* clean Ir(111) surface, surface Ir atom (bonded to 9 Ir, and to 2 C and Ir of the adsorbate; 0.3 Å above the adsorbate-free surface's top heavy atom) beside intact adsorbed (1,3-cyclohexadiene)(methylcyclopentadienyl)iridium, adsorbed at a surface density of 0.98 × 10¹⁴ per cm²: r²SCAN on r²SCAN+rVV10 geometries (remark: partly dissociated, with a bond stretched by over 18%) Bader atomic charge q(Ir) in the electronic ground state 0.03 e, Q$_{Bader}$ of Ir (final state, incl. core-hole charge) -0.12 e